Computed values

tetragonal Ag3Mg2F7 [No. 139] was studied in r²SCAN, where its elastic tensor component C11 equals 144 GPa, its elastic tensor component C12 equals 48.3 GPa, its elastic tensor component C13 equals 59.0 GPa, its elastic tensor component C33 equals 144 GPa, its elastic tensor component C44 equals 4.5 GPa and its elastic tensor component C66 equals 30.9 GPa.